Simulation summary

Calculations on orthorhombic ScNiSn in Pnma with r2SCAN meta-GGA yield a Sc 3d projected DOS at the Fermi level (states/eV per Sc atom) of 0.57, a Ni 3d projected DOS at the Fermi level (states/eV per Ni atom) of 0.38, a Sn 5s projected DOS at the Fermi level (states/eV per Sn atom) of 0.013 and a Sn 5p projected DOS at the Fermi level (states/eV per Sn atom) of 0.29.

With r2SCAN+rVV10, we obtain for monoclinic Ca3Ga2Cl8 in C2/m a ΔE_hull of 101 meV per atom, an atomisation energy per atom of 3.92 eV per atom and a theoretical density of 2.34 g/cm³.

With r2SCAN meta-GGA, we obtain for tetragonal YMo2Si2C in P4/mmm an optical absorption per unit volume of a small spherical particle in water between 400 and 700 nm of 14 μm²/μm³ and an optical absorption per unit volume of a small spherical particle in water between 700 and 1350 nm of 5.1 μm²/μm³.

With HSE06 hybrid DFT, we obtain for triclinic Y6AgSi2S14 in P1 a calculated smallest valence-to-conduction band separation at the same k-point of 0.80 eV.

With r2SCAN+U, we obtain for trigonal SrMgVF6 in P-31c a volume magnetization μ0M of 0.27 T.

Calculations on Co4InGe6 in I-42m with r2SCAN meta-GGA yield a cell volume per atom of 14.9 Å³ per atom.

With HSE06 hybrid DFT, we obtain for KNaIn2Cl8 in I-4 a calculated band-gap energy of 4.80 eV.

With r2SCAN meta-GGA, we obtain for cubic ScMgNiPt in F-43m a cell volume per atom of 15.7 Å³ per atom.